Simulation summary

## vacuum-separated Hf0.5Zr0.5O2 (001) slab containing 4 cation planes and constructed from the non-centrosymmetric orthorhombic structure (space group Pca2_1), slab with 2 O replaced per side in a 26 Å² cell (2 F per replaced atom), c as the polar axis, Hf planes alternating with Zr planes, positive/negative faces defined as cut
HSE06 on r2SCAN+rVV10 geometries results
remark: not checked against measurements; the film left that phase as it relaxed, and what it became depends on the search
slab excess energy over the bulk crystal and isolated HF and H2O at 0 K, divided by the combined area of both faces: -1.507 J/m^2
relative energy ΔE with the bulk m-phase (P21/c) and isolated HF and H2O at 0 K as reference states: -554.9 meV per cation
E_vac(P+ face) − E_vac(P− face): 0.00 eV

## electron-induced heterolytic cleavage H2NCH2CH2NH2 → NH2CH2CH2NH⁺ + H⁻ with isomerization of the cation in the gas phase, parent molecule: ethylenediamine
ωB97M-V//ωB97X-D3(BJ) results
remark: not checked against measurements
thermodynamic threshold energy at 0 K: 8.42 eV

## gaseous GaH3(NHMe2)
PBE0-D3(BJ) results
permanent electric dipole moment: 4.81 D
HOMO eigenvalue: -7.45 eV
calculated ε_LUMO − ε_HOMO: 6.93 eV
zero-point vibrational energy (ZPVE): 305.1 kJ mol⁻¹
S°(298 K): 346 J/(mol K)
harmonic frequency of the mode with the highest IR intensity: 1906 cm⁻¹

## gas-phase reaction Ga(dmap)3 + H2O → Ga(OH)(dmap)2 + Hdmap, dmap: 1-dimethylamino-2-propoxo
ωB97M-V//PBE0-D3(BJ) results
remark: not checked against measurements; the barrier from the reactants' complex may be much higher
enthalpy of activation at 298 K (one step, relative to separated reactants): 11.4 kJ mol⁻¹
Gibbs free energy of activation at 298 K and 1 bar (one step, relative to separated reactants): 65 kJ mol⁻¹
Gibbs free energy of activation at 500 K and 1 bar (one step, relative to separated reactants): 100 kJ mol⁻¹
Gibbs free energy of activation at 700 K and 1 bar (one step, relative to separated reactants): 135 kJ mol⁻¹